Computed values

| Compound | Symmetry | Functional | Result | measured |
|---|---|---|---|---|
| chalcopyrite CdGeP2 | I-42d, No. 122 | BEEF-vdW | formation enthalpy -0.11 eV per atom | formation enthalpy -97.2 kJ/mol, or -0.252 eV/atom |
| cubic RbBH4 | F-43m, No. 216 | rVV10 | formation enthalpy -0.44 eV per atom | RbBH4 (Fm-3m): formation enthalpy -246 kJ/mol (298 K) |
| C15 HfV2 | Fd-3m, No. 227 | rVV10 | spin moment per V atom 0.00 μB | - |
| Nb2CAs MAX phase | P63/mmc | HSE06+D3 | characteristic Debye temperature Θ 603 K | Debye temperature 520 K (211 MAX phase, calorimetric) |